YInSeS [R3m] by r2SCAN+rVV10 -> rms thermal displacement of S atoms parallel to c at 298 K 0.114 Å, u_rms of S perpendicular to c at 298 K 0.110 Å
BaHgO2 [R-3m] by r2SCAN -> minimum Hg–O interatomic distance 1.96 Å, minimum Ba–O interatomic distance 2.70 Å
Ba₂InSbO [P2₁/m] by r2SCAN+rVV10 -> √⟨u_a²⟩ of Ba at 298 K 0.120 Å, b-axis RMS displacement of Ba at 298 K 0.104 Å, rms thermal displacement of Ba atoms parallel to c at 298 K 0.116 Å, √⟨u_a²⟩ of In at 298 K 0.113 Å, b-axis RMS displacement of In at 298 K 0.113 Å, rms thermal displacement of In atoms parallel to c at 298 K 0.116 Å
ScGaO₃ [R3̄] by r2SCAN -> strongest IR peak position 426 cm⁻¹, maximum IR mode intensity 1691 km/mol, total infrared intensity 4782 km/mol, highest polar LO phonon frequency 718 cm⁻¹
MgInAlO₄ [P4₁22], for T = 600 K by r2SCAN -> phonon thermal conductivity (κ_ph) 8.6 W m⁻¹ K⁻¹, κ_L (isotopically pure) 8.7 W m⁻¹ K⁻¹, lattice thermal conductivity including grain-boundary scattering (100 nm grains) 5.7 W m⁻¹ K⁻¹, lattice component of thermal diffusivity 2.5 mm²/s, C_V/V 3.50 MJ/(m³ K), heat-capacity-weighted anharmonic linewidth (% of frequency) 2.6
MgGa2GeO6 [C2/c] by r2SCAN -> ε_s 12
CaCu2S2 [P-3m1] by r2SCAN -> electronic dielectric constant 7.41, lattice contribution to the static dielectric constant 5.12, refractive index n 2.72, n_max − n_min 0.044, below-bandgap Fresnel reflectance 0.214, electronic polarizability α_e 13.9 Å³ per formula unit
AuAsO₄ [C2/c], Au 4f core level, reference: gold, in space group 225 by r2SCAN -> core-level binding energy referenced to the VBM 84.68 eV, core-level binding energy shift 0.68 eV, initial-state shift -0.36 eV, screening contribution to the core-level shift 1.04 eV
GaMo₄S₈ [F4̄3m] by r2SCAN (remark: has imaginary modes) -> min. phonon freq. (imag. as negative) -146 cm⁻¹
SrYAuTe₃ [P2₁/m], electrons by r2SCAN+SOC (remark: The undoped crystal's own electrons and holes change the coefficient by 10 μV/K or more up to 10¹⁸ per cm³ at 600 K and up to 10¹⁹ at 900 K, and the second set's often at heavier doping and lower temperature too. Those values hang on the gap, and on giving electrons and holes the same relaxation time. r2SCAN usually makes a gap too narrow. HSE06 gives these bands a gap of 0.79 eV) -> S (600 K, doping 1e+18 cm⁻³) -434 μV K⁻¹, S (600 K, doping 1e+19 cm⁻³) -292 μV K⁻¹, S (600 K, doping 1e+20 cm⁻³) -124 μV K⁻¹
sodium yttrium diphosphate [P2₁] by r2SCAN -> Na RMS displacement per axis at 0 K 0.071 Å, Y RMS displacement per axis at 0 K 0.039 Å, P RMS displacement per axis at 0 K 0.043 Å, O RMS displacement per axis at 0 K 0.063 Å
CrTiSbO₆ [P4₂nm] by r2SCAN+U and HSE06 -> square of the largest thickness-shear coupling factor k 1.2 %, maximum effective transverse piezoelectric coefficient e_31,f 0.60 C/m², largest piezoelectric energy harvesting (PEH) figure of merit 2.2 GPa